DFT results

1. short-circuited capacitor of tetragonal P4mm KNbO3(001) with TiC(001) electrodes, 17 cation planes thick, ending in KO, rock-salt TiC strained to fit the film, abrupt single-domain model: TASK on r²SCAN+rVV10 geometries (remark: not checked against measurements; the electrode is strained by up to 8.1%; sensitive to the k-mesh; carriers spilled into the film in r2SCAN+rVV10, so barriers and fields reflect a pinned band edge, not the interface) internal electric field along the film normal (positive along the polarization) -3.0 MV/cm
2. C (Fd-3m), Ag on C's site, neutral, 3 unpaired electrons, 1e20 defects/cm³, 300 K, relaxation-time approximation: r²SCAN + T-matrix and Boltzmann transport (remark: this method missed its lab check; leaves out scattering by the defect's spin or reorientation) cut-off frequency below which phonon modes account for 50% of the lattice heat conduction 12 THz, Λ_ph at 50% cumulative κ_ph 170 nm
3. gaseous SnMe2I2, name: diiododimethyltin: r²SCAN-D4//ωB97X-D3(BJ) (remark: not checked against measurements) vertical IE 8.77 eV, AIE (cation rearranges) 8.52 eV, adiabatic electron affinity EA_ad 1.68 eV
4. cubic Y2O3 (Ia-3), oxygen divacancy (V_O–V_O), charge -1, spin 1/2, about C2 symmetry, nucleus: Y with 5 O at 2.28 to 2.31 Å, 3.96 Å from the atom with the most spin, mean of 2 alike: r²SCAN on HSE06 geometries (remark: hardly checked against measurements for such a metal; the orbital term is left out, and may be large; the isotropic part lacks core polarization) isotropic part of the ⁸⁹Y hyperfine tensor -38.9 MHz, anisotropic ⁸⁹Y hyperfine parameter b (A∥ = a + 2b) -2.30 MHz